First-principles data

| Compound | Symmetry | System | Functional | Remark | Result | experiment |
|---|---|---|---|---|---|---|
| AlNb₂C₂ | Immm | - | DFT-PBEsol | - | atomic volume 12.2 Å^3/atom | - |
| Ag₂Cu₂TiTe₄ | I4̄2m | -0.75% biaxial strain in the (001) plane | r2SCAN+rVV10 | - | elastic strain energy 0.584 meV atom⁻¹; mean biaxial stress (tension positive) -0.482 GPa | - |
| CdZnSSe | P3m1 | -2.4% biaxial strain in the (0001) plane | PET-MAD-S 1.6 (machine-learned potential) | - | lowest zone-centre optic mode frequency (negative when imaginary) 25.06 cm^-1 | - |
| Mg3Zn2Sn | P4/mmm | - | BLYP | doubtful | DOS within ~0.4 eV of E_F 0.350 states/eV per atom | - |
| CMn₂ | P3̄m1 | - | DFT-r2SCAN | - | mass density 6.482 g cm⁻³; average nearest-neighbor distance ⟨d_NN⟩ 1.985 Å; lattice parameter a 2.853 Å; cell parameter along the c axis 4.429 Å; average Mn-site bond length (3 nearest neighbors) 1.985 Å | - |
| 4H-gallium(II) selenide | - | -2% uniaxial strain along [1-100] | r2SCAN+D3(BJ) | without LO-TO splitting | highest phonon wavenumber at q = 0 (without LO–TO splitting) 313 cm^-1 | unstrained GaSe (ε, P-6m2): highest zone-centre phonon = 308 cm⁻¹ (298 K, A1' mode, Raman) |
| MoN₂F₄ | P1̄ | +0.8% uniaxial strain along [100] | r2SCAN+rVV10 | - | net spin moment 0.29 μB/atom | - |
| W₂Mo₂Si₇Ge | I4mm | at 4.5 GPa | DFT-r2SCAN | - | DOS within ~0.4 eV of E_F 0.102 states/eV per atom | - |
| H₃S₂ | P1 | at 1.5 GPa | HSE06+D3 | - | lattice parameter a 3.931 Å; b-axis length 5.608 Å; cell parameter along the c axis 6.713 Å; mass density 1.598 g cm⁻³; average nearest-neighbor distance ⟨d_NN⟩ 1.344 Å; shortest S–neighbor distance in the first coordination shell 1.337 Å | - |
| Si₃CGe₂ | I4̄m2 | - | r2SCAN-L | - | atomic volume 17.2 Å^3/atom | - |
| NaAg₂AlF₆ | R3̄ | - | DFT-r2SCAN | - | formation energy from the elements -2.65 eV/atom | - |
| NiRh₂ | Immm | - | HSE12s | - | computed E_g 0.00 eV | - |
| Hf₂TiTe₆ | P3̄m1 | +2% biaxial strain in the (0001) plane | r2SCAN+D3(BJ) | without LO-TO splitting | highest phonon wavenumber at q = 0 (without LO–TO splitting) 239 cm^-1 | - |
| LaRhPoO₆ | P312 | - | DFT-PBEsol | - | Hill-averaged shear modulus G_H 49.64 GPa; Hill-averaged Young's modulus 132.3 GPa; C11 228.6 GPa; C12 121.9 GPa; C13 97.73 GPa | - |
| Zr₂ReRh | P4/mmm | on the lattice of Zr2FeRh | DFT-PBEsol | doubtful | average band velocity magnitude at E_F 4.664 10⁵ m/s | - |
| Rb₂Au₂HfS₄ | C222 | - | DFT-r2SCAN | - | formation energy from the elements -1.12 eV/atom | - |
| BaCdCO3F2 | P63/m | on the lattice of BaZnCO3F2 | HSE06+BSE | - | 589 nm refractive index with excitonic contributions included 1.802 | - |
| LaLuNi₆Cu₄ | P6/mmm | - | MACE-MPA-0 (machine-learned potential) | - | atomic volume 14.4 Å^3/atom | - |
| Rb2V2BrCl5 | Amm2 | - | DFT (LDA) | not the ground state; doubtful: the result may owe much to the strain of another method's geometry | computed E_g 0.00 eV | - |
| MgWO₄ (magnesium tungsten oxide) | Cmcm | - | SCAN | doubtful | average electron effective mass 3.61 mₑ | - |
| AgInSe | Cmcm | on the lattice of KInSe | DFT (LDA) | - | DOS within ~0.2 eV of E_F 0.184 states/eV per atom | - |
| GaAl2Sb3 | C2221 | - | DFT-r2SCAN | - | lowest zone-centre optic mode frequency (negative when imaginary) 59.55 cm^-1; average κ_L at 300 K 39.02 W/m-K; average lattice thermal conductivity of the isotopically pure crystal at 300 K 39.80 W/m-K | - |
| MgCd₄Te₅ | I4̄m2 | - | PET-OMat-S (machine-learned potential) | - | atomic volume 36.0 Å^3/atom | - |
| CaCuPtSi₂ | I4̄m2 | - | PET-OMAD-S (machine-learned potential) | - | atomic volume 16.4 Å^3/atom | - |